{"formula": "Pt3Cs2S4", "sg": "Fmmm", "xc": "optB88-vdW", "formation energy [eV per atom]": -0.9}
{"formula": "ordered PbS0.8Se0.2", "sg": "I4/mmm", "xc": "RPBE", "remark": "doubtful: it includes the strain energy of another functional's geometry", "formation energy [eV per atom]": -0.5}
{"formula": "beta-gallium(II) telluride", "case": "freestanding sheet, 1 ML", "xc": "PET-OMat-S (machine-learned potential)", "remark": "doubtful: it includes the strain energy of another functional's geometry", "formation energy [eV per atom]": -0.4}
{"formula": "NbTaLi2O6", "sg": "R-3", "xc": "vdW-DF-C09", "remark": "doubtful: it includes the strain energy of another functional's geometry", "formation energy [eV per atom]": -2.9}